DFT results

Task: estimate the r2SCAN meta-GGA result for an O atom (of a hydroxyl; neighbours Ga at 1.84 Å (which has 4 O), In at 2.12 Å (5 O); H at 1.042 Å; 1.04 Å from the defect) at interstitial H (charge +1; as a hydroxyl; nearest metals Ga at 2.3 Å, In at 2.7 Å, In at 2.8 Å, Ga at 2.8 Å and In at 3.0 Å) in amorphous InGaZnO4 (remark: such values missed their lab check; a learned potential made the glass).
Answer: quadrupole coupling C_Q of ¹⁷O 5.64 MHz and field-gradient asymmetry η 0.09

Q: What does LAK on r2SCAN geometries give for an O atom (bonded to 3 Zn; to 4 Zn without the defect; 3.31 Å from the defect) at interstitial H (charge -1; as a hydroxyl; nearest metals Zn at 2.4 Å, Zn at 2.4 Å, Zn at 2.6 Å, Zn at 2.6 Å and Zn at 2.7 Å) in Ga-Zn-O in the amorphous phase (Ga:Zn at. ratio 1:5) (remark: such values missed their lab check; a learned potential made the glass; metals trap two of the electrons, and in HSE06 such forms are almost never as stable as charge +1; includes a lasting rearrangement of the glass)?
A: The quadrupole coupling C_Q of ¹⁷O is 3.95 MHz.

Task: estimate the r2SCAN meta-GGA result for an O atom (bonded to 3 Ga at 1.88 to 1.90 Å) in amorphous 1:3:2 indium-gallium-zinc oxide (defect-free, melt-quenched sample 1) (remark: such values missed their lab check; a learned potential made the glass).
Answer: quadrupole coupling C_Q of ¹⁷O 6.46 MHz and field-gradient asymmetry η 0.55

Q: What does r2SCAN meta-GGA give for an O atom (bonded to 1 In and 3 Zn; 2.96 Å from the defect) at an O vacancy holding one H (charge -1; as H on metal; the missing O was bonded to 2 In and 2 Zn; nearest metals Zn at 2.0 Å, In at 2.3 Å, In at 2.4 Å, Ga at 2.5 Å and Zn at 2.6 Å) in amorphous In-Ga-Zn oxide (In:Ga:Zn = 3:1:1) (remark: such values missed their lab check; a learned potential made the glass; it may ionize in a larger cell; metals trap two of the electrons, and in HSE06 such forms are almost never as stable as charge +1)?
A: The quadrupole coupling C_Q of ¹⁷O is 2.66 MHz and the field-gradient asymmetry η is 0.41.

Task: estimate the HSE06 on r2SCAN geometries result for an O atom (bonded to 2 In and 2 Zn; 3.54 Å from the defect) at an O vacancy (charge 0; the missing O was bonded to 2 In and 1 Zn; nearest metals Zn at 1.6 Å, In at 1.9 Å, In at 2.3 Å, Zn at 2.7 Å and Zn at 3.1 Å) in amorphous In-Zn oxide (In:Zn = 1:3) (remark: such values missed their lab check; a learned potential made the glass; it may ionize in a larger cell).
Answer: quadrupole coupling C_Q of ¹⁷O 3.28 MHz

Q: What does HSE06 on r2SCAN geometries give for an O atom (bonded to 3 Ga and 1 Zn; to 2 Ga and 2 Zn without the defect; 3.97 Å from the defect) at an O vacancy holding one H (charge -1; as H on metal; the missing O was bonded to 3 Ga; nearest metals Ga at 1.8 Å, Ga at 2.0 Å, Ga at 2.3 Å, In at 2.8 Å and Ga at 2.9 Å) in amorphous 1:4:1 indium-gallium-zinc oxide (remark: such values missed their lab check; a learned potential made the glass; metals trap two of the electrons, and in HSE06 such forms are almost never as stable as charge +1; includes a lasting rearrangement of the glass)?
A: The quadrupole coupling C_Q of ¹⁷O is -3.51 MHz.

Q: What does r2SCAN with semicore states give for an O atom (bonded to 2 In and 2 Zn at 1.96 to 2.26 Å) in amorphous 3:1:2 indium-gallium-zinc oxide (defect-free, melt-quenched sample 4) (remark: such values missed their lab check; a learned potential made the glass)?
A: The quadrupole coupling C_Q of ¹⁷O is -2.69 MHz.

Q: What does HSE06 on r2SCAN geometries give for an O atom (bonded to 2 In and 2 Zn; 3.10 Å from the defect) at an O vacancy (charge +2; the missing O was bonded to 3 In; nearest metals In at 2.1 Å, In at 2.3 Å, In at 2.9 Å, Zn at 2.9 Å and Zn at 3.1 Å) in In-Zn-O in the amorphous phase (In:Zn at. ratio 1:5) (remark: such values missed their lab check; a learned potential made the glass; includes a lasting rearrangement of the glass)?
A: The quadrupole coupling C_Q of ¹⁷O is -2.32 MHz.

Task: estimate the LAK on r2SCAN geometries result for an O atom (bonded to 2 In and 1 Ga; 3.86 Å from the defect) at interstitial H (charge +1; as a hydroxyl; nearest metals Ga at 2.3 Å, Zn at 2.5 Å, In at 2.7 Å, Ga at 2.7 Å and Zn at 2.8 Å) in amorphous 2:1:1 indium-gallium-zinc oxide (remark: such values missed their lab check; a learned potential made the glass).
Answer: quadrupole coupling C_Q of ¹⁷O 5.86 MHz

Q: What does HSE06 on r2SCAN geometries give for an O atom (bonded to 3 In and 1 Ga; 2.93 Å from the defect) at an O vacancy (charge 0; the missing O was bonded to 2 In and 2 Ga; nearest metals Ga at 1.8 Å, In at 1.9 Å, Ga at 2.2 Å, In at 2.7 Å and Ga at 3.3 Å) in In-Ga-O in the amorphous phase (In:Ga at. ratio 3:1) (remark: such values missed their lab check; a learned potential made the glass; it may ionize in a larger cell; the sign means little, as η is near 1)?
A: The quadrupole coupling C_Q of ¹⁷O is -4.23 MHz.

Q: What does r2SCAN meta-GGA give for an O atom (bonded to 1 In and 3 Zn; 2.91 Å from the defect) at interstitial H (charge +1; as a hydroxyl; nearest metals Ga at 2.5 Å, Zn at 2.5 Å, Zn at 2.5 Å, Zn at 2.6 Å and Zn at 2.9 Å) in amorphous 1:1:4 indium-gallium-zinc oxide (remark: such values missed their lab check; a learned potential made the glass)?
A: The quadrupole coupling C_Q of ¹⁷O is 1.54 MHz and the field-gradient asymmetry η is 0.85.

Q: What does LAK on r2SCAN geometries give for an O atom (bonded to 1 In and 2 Ga; 2.89 Å from the defect) at interstitial H (charge +1; as a hydroxyl; nearest metals Ga at 2.3 Å, Ga at 2.3 Å, Ga at 2.5 Å, Ga at 2.9 Å and In at 3.2 Å) in In-Ga-O in the amorphous phase (In:Ga at. ratio 1:1) (remark: such values missed their lab check; a learned potential made the glass)?
A: The quadrupole coupling C_Q of ¹⁷O is 5.03 MHz.